Calculated properties

According to PBEsol, Co2CuAl4 (R-3m) has a density of states within about 0.2 eV of the Fermi energy of 0.349 states/eV per atom.

According to WC, D022 vanadium trialuminide (#139) (+2% (110) biaxial strain, out-of-plane dimension fixed) has a density of states within about 0.2 eV of the Fermi energy of 0.263 states/eV per atom, an average band velocity magnitude at E_F of 1.976 10⁵ m/s, an E(ε) − E(0) of 11.88 meV/atom and a mean biaxial stress (tension positive) of 6.042 GPa.

According to r²SCAN, Ti3Fe2Pd (P4/mmm) (+2% biaxial strain in the (001) plane) has a density of states within about 0.2 eV of the Fermi energy of 0.681 states/eV per atom, an E(ε) − E(0) of 8.267 meV/atom and a mean biaxial stress (tension positive) of 4.750 GPa.

At the LAK level, δ′-NbN (P63/mmc) (+3.38% shear strain between [0001] and [1-100]) shows a density of states within about 0.2 eV of the Fermi energy of 0.167 states/eV per atom and an average band velocity magnitude at E_F of 4.517 10⁵ m/s.

At the PBEsol level, VMnFeMg (F-43m) (remark: doubtful) shows a density of states within about 0.2 eV of the Fermi energy of 0.887 states/eV per atom, an average band velocity magnitude at E_F of 2.001 10⁵ m/s, a spin polarization around the Fermi energy of -80.95 %, an isotropic shear modulus μ (Hill approximation) of 66.26 GPa, a VRH-averaged elastic modulus E of 172.5 GPa and a C11 of 222.1 GPa.

According to optB86b-vdW, monoclinic Ta2Se3 (#11) (-3% (001) biaxial strain) has a density of states within about 0.2 eV of the Fermi energy of 0.416 states/eV per atom.

According to LAK, Pt4Al (I4/m) has a density of states within about 0.2 eV of the Fermi energy of 0.999 states/eV per atom.

According to r²SCAN, Sc4SbTe3 (Pmm2) has a density of states within about 0.2 eV of the Fermi energy of 0.571 states/eV per atom, an isotropic shear modulus μ (Hill approximation) of 40.14 GPa, a VRH-averaged elastic modulus E of 100.4 GPa, a Hill-averaged Poisson ratio of 0.251, a longitudinal sound velocity v_l (polycrystalline) of 4.685 km s⁻¹ and a transverse sound velocity v_t of the polycrystalline aggregate of 2.703 km s⁻¹.